Calculations on C diffusion along the Σ5 (310)[001] symmetric tilt grain boundary in fcc Ir with r2SCAN meta-GGA (remark: this method missed its lab check) yield a relative energy of substitutional C, referenced to the most stable C state there of 1.11 eV and an energy difference between interstitial C and the most stable state of C there of 0.00 eV.

Calculations on C transport along the coincidence interface of Cu(111) with Ti(0001) (CSL-type match of 4:3 surface cells, in-plane rotation 30°, Ti strain -0.6% and -0.6%) with RPBE (remark: the same calculation in r2SCAN missed its lab check; an idealized interface) yield a relative energy of substitutional C, referenced to the most stable C state there of 0.74 eV.

Calculations on C diffusion along the Σ17 (410)[001] symmetric tilt grain boundary in fcc Cu with r2SCAN meta-GGA (remark: this method missed its lab check) yield a relative energy of substitutional C, referenced to the most stable C state there of 0.80 eV and an energy difference between interstitial C and the most stable state of C there of 0.00 eV.

With DFT (PBEsol), we obtain for C migration in bulk Ru (remark: the same calculation in r2SCAN missed its lab check) a relative energy of substitutional C, referenced to the most stable C state there of 2.12 eV and an energy difference between interstitial C and the most stable state of C there of 0.00 eV.